Calculated properties

| compound | symmetry | system | functional | remark | binding energy of the solute–vacancy pair (positive values mean binding) [eV] |
|---|---|---|---|---|---|
| NbSi2 | P6222 | Sb migration by the vacancy mechanism, on Si's site, paired with a vacancy of Si | PBEsol on r2SCAN geometries | not checked against measurements | 0.65 |
| Ni2Si | Pnma | rhodium diffusion via vacancies, substitutional on the Ni site, paired with a Ni vacancy, b < a < c setting | RPBE on r2SCAN geometries | not checked against measurements | 0.09 |
| NbN | P-6m2 | tin diffusion via vacancies, substitutional on the Nb site, paired with V_Nb | PBEsol on r2SCAN geometries | not checked against measurements | 0.35 |
| TaB2 | P6/mmm | vanadium diffusion via vacancies, substitutional on the Ta site, paired with V_Ta | DFT (r2SCAN) | not checked against measurements; the ideal crystal is unstable in this method | -0.02 |
| RuSi | Pm-3m | Zn migration by the vacancy mechanism, on Si's site, paired with a vacancy of Si | optB86b-vdW on r2SCAN geometries | not checked against measurements; may not be converged with the cell's size | -0.19 |
| RhAl | Pm-3m | yttrium diffusion via vacancies, substitutional on the Al site, paired with V_Al | PBEsol on r2SCAN geometries | not checked against measurements | 0.08 |
| ZrC | Fm-3m | bismuth diffusion via vacancies, substitutional on the Zr site, paired with V_Zr | PBEsol on r2SCAN geometries | not checked against measurements | 3.87 |
| VN | P-6m2 | rhodium diffusion via vacancies, on the V sublattice, in a pair with one V vacancy | RPBE on r2SCAN geometries | not checked against measurements | 0.70 |
| Mo2C | Pbcn | gold diffusion via vacancies, substituting for Mo, with an Mo vacancy partner, cell setting a < c < b | RPBE on r2SCAN geometries | not checked against measurements | 0.53 |
| ZrSi2 | Cmcm | osmium diffusion via vacancies, substitutional on the Zr site, bound to V_Zr, lattice parameters c < a < b | DFT (r2SCAN) | not checked against measurements | 0.19 |
| Mo3Al | Pm-3n | potassium diffusion via vacancies, substitutional on the Mo site, paired with V_Mo | DFT (r2SCAN) | not checked against measurements | 2.75 |
| RhSi | Pnma | La migration by the vacancy mechanism, on Si's site, paired with a vacancy of Si, axes b < a < c | PBEsol on r2SCAN geometries | not checked against measurements; may not be converged with the cell's size; the host rearranges differently round the pair and the lone vacancy | 2.02 |
| RuTi | Pm-3m | scandium diffusion via vacancies, substitutional on the Ti site, paired with V_Ti | RPBE on r2SCAN geometries | not checked against measurements | -0.08 |
| TaN | P-6m2 | bismuth diffusion via vacancies, substitutional on the N site, paired with V_N | PBEsol on r2SCAN geometries | not checked against measurements; a structure wasn't relaxed in its final electronic state | 0.53 |
| ZrB2 | P6/mmm | magnesium diffusion via vacancies, substitutional on the Zr site, paired with V_Zr | optB86b-vdW on r2SCAN geometries | not checked against measurements; may not be converged with the cell's size | -0.28 |
| HfB2 | P6/mmm | sodium diffusion via vacancies, substitutional on the Hf site, paired with V_Hf | PBEsol on r2SCAN geometries | not checked against measurements; may not be converged with the cell's size | -0.56 |
| W2C | P-31m | Cd migration by the vacancy mechanism, on W's site, paired with a vacancy of W | RPBE on r2SCAN geometries | not checked against measurements | 0.47 |
| Ti2AlC | P63/mmc | cadmium diffusion via vacancies, substitutional on the Al site, paired with V_Al | PBEsol on r2SCAN geometries | not checked against measurements | 0.12 |
| MoP | P-6m2 | gold diffusion via vacancies, substitutional on the Mo site, paired with V_Mo | RPBE on r2SCAN geometries | not checked against measurements; a structure wasn't relaxed in its final electronic state | 0.35 |
| NbC | Fm-3m | rhodium diffusion via vacancies, substitutional on the C site, paired with V_C | RPBE on r2SCAN geometries | not checked against measurements; the ideal crystal is unstable in this method | 0.02 |
| Ni2Al3 | P-3m1 | rhodium diffusion via vacancies, substitutional on the Ni site, paired with V_Ni | DFT (r2SCAN) | not checked against measurements | 0.05 |
| HfC | Fm-3m | rhodium diffusion via vacancies, substitutional on the Hf site, paired with V_Hf | optB86b-vdW on r2SCAN geometries | not checked against measurements | 1.38 |
| PtAl2 | Fm-3m | rhenium diffusion via vacancies, substitutional on the Al site, paired with V_Al | optB86b-vdW on r2SCAN geometries | not checked against measurements; a structure wasn't relaxed in its final electronic state | 0.44 |
| Ti2CN | I41/amd | K migration by the vacancy mechanism, an ordered alloy, on Ti's site, paired with a vacancy of Ti | DFT (r2SCAN) | not checked against measurements; the host rearranges differently round the pair and the lone vacancy | 0.45 |
| TaSi2 | P6222 | iron diffusion via vacancies, substitutional on the Ta site, paired with V_Ta | PBEsol on r2SCAN geometries | not checked against measurements | 0.23 |
| ScAl | Pm-3m | ruthenium diffusion via vacancies, substitutional on the Al site, paired with V_Al | DFT (r2SCAN) | not checked against measurements | 0.12 |
| Ru2Al3 | I4/mmm | osmium diffusion via vacancies, substitutional on the Al site, paired with V_Al | PBEsol on r2SCAN geometries | not checked against measurements; the host rearranges differently round the pair and the lone vacancy; in the lowest pair an atom of Ru has filled the Al vacancy and left its own site empty | 0.71 |
| Ta2C | P-3m1 | rhenium diffusion via vacancies, substitutional on the Ta site, paired with V_Ta | PBEsol on r2SCAN geometries | not checked against measurements; a structure wasn't relaxed in its final electronic state | 0.22 |